Calculated properties

gas-phase BiOCl fragmenting into BiO and atomic chlorine by r2SCAN-D4//ωB97X-D3(BJ) (remark: not checked against measurements) => 0 K bond dissociation energy 2.97 eV
CuAl<sub>2</sub> (I4/mcm, no. 140), substrate-free layer, 1.41 nm thick, parallel to the (110) plane, 13-layer slab, Al-terminated on both sides, outermost Al–Al interlayer spacing 1.35 Å before relaxation, transport along [001] at 300 K by RPBE on rescaled r2SCAN geometries (remark: not checked against measurements) => ballistic-limit G/W (chemical potential shift Δμ = -0.2 eV) 13.9 G₀/nm, ballistic-limit G/W (chemical potential shift Δμ = -0.1 eV) 13.2 G₀/nm, ballistic-limit G/W (chemical potential shift Δμ = +0.1 eV) 14.5 G₀/nm, ballistic-limit G/W (chemical potential shift Δμ = +0.2 eV) 14.4 G₀/nm